{"compound": "Ru₄Ni₅", "space_group": "I4/mmm, no. 139", "method": "DFT (r2SCAN)", "formation enthalpy [eV/atom]": 0.16}
{"compound": "Ta₂Re₄Mo", "space_group": "C2/m, no. 12", "method": "r²SCAN-L", "formation enthalpy [eV/atom]": -0.12}
{"compound": "SnSc₂Te₄", "space_group": "R-3m, no. 166", "method": "SevenNet-l3i5 (machine-learned potential)", "remark": "doubtful: it includes the strain energy of another functional's geometry", "formation enthalpy [eV/atom]": -0.40}
{"compound": "Co₃Ti₂Si", "space_group": "P-3m1, no. 164", "method": "MS1", "remark": "doubtful: it includes the strain energy of another functional's geometry", "formation enthalpy [eV/atom]": -0.68}
{"compound": "Hf₄InGa", "space_group": "Cmmm, no. 65", "method": "DFT (r2SCAN)", "formation enthalpy [eV/atom]": -0.27}
{"compound": "Ti₃MoRu₂", "space_group": "P4/mmm, no. 123", "method": "r²SCAN+rVV10", "formation enthalpy [eV/atom]": -0.58}
{"compound": "BaMgAg₅P₂", "space_group": "P4/mmm, no. 123", "method": "DFT (LDA)", "remark": "doubtful: it includes the strain energy of another functional's geometry", "formation enthalpy [eV/atom]": -0.35}
{"compound": "Y2CoCu", "space_group": "P4/mmm", "method": "SevenNet-l3i5 (machine-learned potential)", "remark": "not the ground state", "formation enthalpy [eV/atom]": -0.21}
{"compound": "W₃BC₃", "space_group": "Imm2, no. 44", "method": "DFT-PBEsol", "formation enthalpy [eV/atom]": 0.72}
{"compound": "Fe₇Al₂", "space_group": "P-3m1, no. 164", "method": "PET-OMat-S (machine-learned potential)", "formation enthalpy [eV/atom]": -0.19}
{"compound": "Fe₅Pt₃", "space_group": "I4/mmm, no. 139", "method": "DFT (r2SCAN)", "formation enthalpy [eV/atom]": -0.24}
{"compound": "C₆H₈FNS₂", "space_group": "P4₁, no. 76", "method": "r²SCAN+D3(BJ)", "formation enthalpy [eV/atom]": -0.15}
{"compound": "CaMn₃SiGe₃O₁₂", "space_group": "R-3, no. 148", "method": "MS1", "remark": "not the ground state; doubtful: it includes the strain energy of another functional's geometry", "formation enthalpy [eV/atom]": -1.95}
{"compound": "MgMnRh₂", "space_group": "Fm-3m, no. 225", "method": "r²SCAN-L", "remark": "not the ground state", "formation enthalpy [eV/atom]": -0.39}
{"compound": "Ge₂Sn₂S₃Se", "space_group": "R-3m, no. 166", "method": "DFT (r2SCAN)", "formation enthalpy [eV/atom]": -0.25}
{"compound": "Sc₂CoIn", "space_group": "P4/mmm, no. 123", "method": "MACE-MPA-0 (machine-learned potential)", "formation enthalpy [eV/atom]": -0.41}